Computed values

Ba₄SrIn₂ [R3̄m, no. 166]; DFT-r2SCAN; avg. Bader charge (Ba): 0.89 e; avg. Bader charge (Sr): 1.09 e; avg. Bader charge (In): -2.32 e
PbEuTe₂ [P4/mmm, no. 123]; r2SCAN+rVV10; avg. Bader charge (Pb): 0.76 e; avg. Bader charge (Eu): 1.42 e; avg. Bader charge (Te): -1.09 e